Simulation summary

AuSbO₄ [Cc, no. 9] (temperature: 600 K) was studied in r2SCAN, where its intragrain lattice thermal conductivity along a for a grain size of 100 nm equals 2.7 W/(m·K), its single-grain lattice thermal conductivity κ_l (b axis, 100 nm grain) equals 2.3 W/(m·K) and its lattice contribution to the thermal conductivity along c within one grain of size 100 nm equals 4.5 W/(m·K).
Within r2SCAN, AgHf₂TeO₈ [Cmmm, no. 65] (temperature: 300 K) is found to have an intragrain lattice thermal conductivity along a for a grain size of 100 nm of 8.9 W/(m·K), a single-grain lattice thermal conductivity κ_l (b axis, 100 nm grain) of 8.7 W/(m·K) and a lattice contribution to the thermal conductivity along c within one grain of size 100 nm of 8.0 W/(m·K).